compound  system  method  remark  theoretical ⟨E⟩ − E_v of the minority-spin impurity band in the bandgap [eV]  theoretical bottom of the dopant-induced minority-spin band in the bandgap, referenced to the top of the valence band [eV]  theoretical E_top − E_VBM of the minority-spin in-gap impurity band [eV]  in-gap impurity band (IB) occupancy for minority spin [%]  N contribution to the minority-spin impurity band in the band gap [%]  contribution of the atoms neighboring N to the minority-spin in-gap impurity band [%]
bulk SiGe (F-43m) in which 0.926% of the germanium sites are occupied by nitrogen (impurity density 2.2×10²⁰ cm⁻³)  ordered alloy host, periodically repeated neutral impurities of 3m point symmetry, r2SCAN lattice of the dopant-free host, spin-orbit coupling not included  LAK on r2SCAN geometries  not checked against measurements  1.04  0.89  1.08  0.0  9  28